Calculated properties

Compound & System & Theory & Remark & Initial-state ΔBE(O 1s) vs. the O mean in the defect-free film [eV] & O 1s BE shift (initial state only, same atom, defective minus pristine) [eV] \\
\hline
amorphous InGaZnO$_{4}$ (a-InGaZnO$_{4}$) & O atom (bonded to 2 In and 2 Zn; 3.09 Å from the defect) at an O vacancy (charge +2; the missing O was bonded to 2 In and 2 Zn; nearest metals Zn at 2.2 Å, In at 2.3 Å, In at 2.4 Å, Zn at 2.5 Å and Zn at 3.4 Å) & DFT (r2SCAN) & not checked against measurements; a learned potential made the glass; without the cell's charged background, about 0.2 eV higher per unit of positive charge; with the core hole its sign may differ & -0.16 & 0.30 \\